Within TASK, Sc<sub>2</sub>Ag<sub>3</sub> (I4/mmm) is found to have a mean density of states in a window of roughly ±0.4 eV centred on E<sub>F</sub> of 0.545 states/eV per atom.
A Ga-for-Ge substitution (GaGe) in Sr<sub>2</sub>Pt<sub>3</sub>Al<sub>4</sub>Ge (P-4m2) (1/4 substitution) was studied in rev-vdW-DF2, where its mean density of states in a window of roughly ±0.4 eV centred on E<sub>F</sub> equals 0.485 states/eV per atom.
Within r2SCAN meta-GGA, a Ca-for-Y substitution (CaY) (site 2 of 2) in YPtAs (P6<sub>3</sub>/mmc) (dopant: Ca, 25%) is found to have a mean density of states in a window of roughly ±0.4 eV centred on E<sub>F</sub> of 0.264 states/eV per atom.
Within r²SCAN+D3(BJ), a neutral Zn vacancy in RhAuCuZn (F-43m) (32-atom cell) is found to have a mean density of states in a window of roughly ±0.4 eV centred on E<sub>F</sub> of 0.416 states/eV per atom.
Within HSE06 hybrid DFT, an Ag-for-Cu substitution (AgCu) in RuIrCuAl (P4mm) (1/8 substitution) is found to have a mean density of states in a window of roughly ±0.4 eV centred on E<sub>F</sub> of 0.492 states/eV per atom.
A Fe-for-Zr substitution (FeZr) in AlB2-type ZrB<sub>2</sub> (1/8 substitution) was studied in HSE06 hybrid DFT, where its mean density of states in a window of roughly ±0.4 eV centred on E<sub>F</sub> equals 0.103 states/eV per atom, its spin polarization near the Fermi level equals -4.48 %, its net magnetic moment of the simulation cell (spin only) equals 4.256 Bohr magnetons and its highest spin magnetic moment among all atomic sites equals 3.616 Bohr magnetons.
Ba<sub>2</sub>Ti<sub>6</sub>O<sub>13</sub> (C2/m) was studied in HSE06 hybrid DFT, where its mean density of states in a window of roughly ±0.4 eV centred on E<sub>F</sub> equals 0.086 states/eV per atom.
Within r2SCAN meta-GGA, Co<sub>3</sub>Zn (P-6m2) is found to have a mean density of states in a window of roughly ±0.4 eV centred on E<sub>F</sub> of 0.731 states/eV per atom, a spin polarization near the Fermi level of -61.53 % and a highest spin magnetic moment among all atomic sites of 1.928 Bohr magnetons.
P substituting for N (site 3 of 3) in Ti2Nb2CN3 (P4mm) (1 in 12) was studied in DFT (PBEsol), where its mean density of states in a window of roughly ±0.4 eV centred on E<sub>F</sub> equals 0.447 states/eV per atom.
Within DFT (PBEsol), a Ru-for-vanadium substitution (Ru<sub>V</sub>) (7-fold site) in V<sub>5</sub>S<sub>4</sub> (I4/m) (dopant: Ru, 10%) is found to have a mean density of states in a window of roughly ±0.4 eV centred on E<sub>F</sub> of 0.632 states/eV per atom.
Within DFT (PBEsol), a neutral Ca vacancy (site 2 of 3) in SrCa6Mg2 (P4/mmm) (36-atom cell) is found to have a mean density of states in a window of roughly ±0.4 eV centred on E<sub>F</sub> of 1.150 states/eV per atom.
Within r2SCAN meta-GGA, Ca<sub>3</sub>YHf<sub>2</sub>As<sub>6</sub> (C2/m) is found to have a mean density of states in a window of roughly ±0.4 eV centred on E<sub>F</sub> of 0.271 states/eV per atom.
A Ta-for-Hf substitution (TaHf) (3-fold site) in Hf<sub>4</sub>BiAsP<sub>2</sub> (P-6m2) (1/16 substitution) was studied in HSE06 hybrid DFT, where its mean density of states in a window of roughly ±0.4 eV centred on E<sub>F</sub> equals 0.198 states/eV per atom.
Within HSE06 hybrid DFT, a Ta-for-Sc substitution (TaSc) (4-fold site) in Sc<sub>5</sub>Co<sub>2</sub>Te (Fmmm) (1/20 substitution) is found to have a mean density of states in a window of roughly ±0.4 eV centred on E<sub>F</sub> of 0.506 states/eV per atom.
Within DFT (PBEsol), a neutral Sr vacancy (VSr) (site 6 of 7) in BaSr<sub>15</sub> (P4/mmm) (32 atoms/cell) is found to have a mean density of states in a window of roughly ±0.4 eV centred on E<sub>F</sub> of 1.402 states/eV per atom.
Within DFT (PBEsol), a P-for-Ti substitution (PTi) in CaTi<sub>2</sub>O<sub>4</sub> (Cmcm) (dopant: P, 12.5%) is found to have a mean density of states in a window of roughly ±0.4 eV centred on E<sub>F</sub> of 0.354 states/eV per atom.
A neutral Bi antisite on the Pd site (BiPd) in PtPd<sub>3</sub>Bi<sub>8</sub> (R-3) (24 atoms/cell) was studied in r²SCAN+SOC, where its mean density of states in a window of roughly ±0.4 eV centred on E<sub>F</sub> equals 0.443 states/eV per atom.
A neutral Cu antisite on the Ge site (CuGe) (site 1 of 2) in Ba<sub>2</sub>CuGe<sub>3</sub> (Fmmm) (24 atoms/cell) was studied in rev-vdW-DF2, where its mean density of states in a window of roughly ±0.4 eV centred on E<sub>F</sub> equals 0.475 states/eV per atom.
Within r2SCAN meta-GGA, neutral H in an interstitial position (H<sub>i</sub>) in Hf<sub>2</sub>RuRh (Fm-3m) (32 atoms/cell) is found to have a mean density of states in a window of roughly ±0.4 eV centred on E<sub>F</sub> of 0.674 states/eV per atom.
Within r2SCAN meta-GGA, Ti3NbCo4Si4 (Pm) is found to have a mean density of states in a window of roughly ±0.4 eV centred on E<sub>F</sub> of 0.614 states/eV per atom and an energy of mixing ΔE<sub>mix</sub> (reference states: NbCoSi and TiCoSi, both in space group R-3m) of -0.123 meV atom⁻¹.
Within DFT (PBEsol), a neutral Cr vacancy (Vac<sub>Cr</sub>) (site 1 of 2) in Cr<sub>2</sub>MoVO<sub>6</sub> (R3) (40 atoms/cell) is found to have a mean density of states in a window of roughly ±0.4 eV centred on E<sub>F</sub> of 0.343 states/eV per atom, a spin polarization near the Fermi level of -66.97 %, a net magnetic moment of the simulation cell (spin only) of 4.001 Bohr magnetons and a highest spin magnetic moment among all atomic sites of 2.171 Bohr magnetons.
Within r²SCAN+SOC, a Cu-for-Pd substitution (CuPd) in YPt<sub>5</sub>Pd<sub>2</sub> (Pbam) (1/8 substitution) is found to have a mean density of states in a window of roughly ±0.4 eV centred on E<sub>F</sub> of 0.880 states/eV per atom.
SnSi<sub>3</sub>C<sub>2</sub>Ge<sub>2</sub> (P3m1) was studied in r2SCAN meta-GGA, where its mean density of states in a window of roughly ±0.4 eV centred on E<sub>F</sub> equals 0.094 states/eV per atom.
Within DFT-LDA, Ta<sub>4</sub>Mn<sub>6</sub>NiAu (P-3m1) is found to have a mean density of states in a window of roughly ±0.4 eV centred on E<sub>F</sub> of 0.991 states/eV per atom.